Task: estimate the PBEsol+D3(BJ) result for K₂S₃SeSrZn₂ (space group No. 8) (remark: doubtful: it includes the strain energy of another functional's geometry).
Answer: formation energy -1.39 eV/atom

Task: estimate the DFT (PBEsol) result for Ca₃O₇Sn₂ (space group No. 36).
Answer: formation energy -2.47 eV/atom

Task: estimate the r2SCAN+D3(BJ) result for CuC2N3 (space group Cmcm).
Answer: formation energy 0.30 eV/atom

Q: What does hybrid DFT (HSE06) give for Cd2Sn2PAs3 (space group C2)?
A: The formation energy is -0.19 eV/atom.

Task: estimate the DFT (PBEsol) result for Ag2SiTe3 (space group Cmc21).
Answer: formation energy -0.02 eV/atom

Q: What does r2SCAN+D3(BJ) give for a two-dimensional crystal of As₅P (space group No. 39) (1 ML) (remark: doubtful: it includes the strain energy of another functional's geometry)?
A: The formation energy is 0.16 eV/atom.

Task: estimate the DFT (r2SCAN) result for Al₄As₃GaN₂ (space group No. 160).
Answer: formation energy -0.47 eV/atom

Q: What does DFT (PBEsol) give for AlCu₃La₂Pd₃ (space group No. 1)?
A: The formation energy is -0.49 eV/atom.